DFT results

We ran DFT (PBEsol) on a beryllium substitutional (Be_Ge) in diamond-cubic Ge in Fd-3m, cubic (at the measured lattice, charge -2, Td symmetry) and found that its Be–Ge separation averaged over 4 neighbours of the defect's beryllium atom (64-site supercell, single-k-point sampling) is 2.232 Å.